ordered Hf0.5Zr0.5S1.5Te0.5 [P3m1, No. 156], (0001) in-plane biaxial strain of +1.5% by r²SCAN+D3(BJ) → lowest optical phonon at the zone centre (negative if imaginary) 24.45 cm⁻¹